Calculated properties

DD-RSH-CAM predicts that Ir_In in ordered In₀.₅Al₀.₅P in P4̄m2 has a distance from the Ir atom to its nearest neighbour, P (charge -1) of 2.29 Å, a displacement of the Ir atom from the lattice site (charge -1) of 0.02 Å, a distance from the Ir atom to its nearest neighbour, P (charge -2) of 2.33 Å and a displacement of the Ir atom from the lattice site (charge -2) of 0.03 Å.